DFT results

| Formula | Symmetry | lab value | Method | Result |
|---|---|---|---|---|
| triclinic V4ZnCu3O14 | P1 | - | r²SCAN+U | density 3.87 g/cm³; energy above competing phases 1 meV/atom |
| beta-nickel(II) pyrophosphate | - | density = 4.1698 g/cm³ (β, single crystal, 853 K, X-ray density, high-temperature Weissenberg X-ray) | r²SCAN+U | density 4.18 g/cm³; energy above competing phases 10 meV/atom |
| La2Mo3O12 | C2/c | density = 4.77 g/cm³ (289 K) | r²SCAN+U | density 4.87 g/cm³; energy above competing phases -6 meV/atom |
| AgCuGa2Te2Se2 | C2 | - | r²SCAN+rVV10 | density 5.86 g/cm³; energy above competing phases 34 meV/atom; cohesive energy 3.37 eV/atom |
| cubic Al2Fe6B | Fm-3m | - | r2SCAN meta-GGA | density 6.28 g/cm³; energy above competing phases 151 meV/atom; cohesive energy 4.68 eV/atom; states at Fermi level 0.80 per eV per atom |
| tetragonal ZnHf2 | I4/mmm | - | r2SCAN meta-GGA | density 12.02 g/cm³; energy above competing phases -14 meV/atom; cohesive energy 4.98 eV/atom; states at Fermi level 0.67 per eV per atom |
| Ta2Ni3Ga | P63/mmc | - | r2SCAN meta-GGA | density 12.73 g/cm³; energy above competing phases 32 meV/atom; cohesive energy 5.79 eV/atom; states at Fermi level 0.97 per eV per atom |
| monoclinic Y5S7 | C2/m | density = 4.18 g/cm³ (X-ray) | r2SCAN meta-GGA | density 4.04 g/cm³; cohesive energy 5.84 eV/atom; states at Fermi level 0.118 per eV per atom |
| tetragonal Sr2OTe | P4/nmm | - | r2SCAN meta-GGA | density 4.24 g/cm³; energy above competing phases 255 meV/atom; cohesive energy 4.43 eV/atom |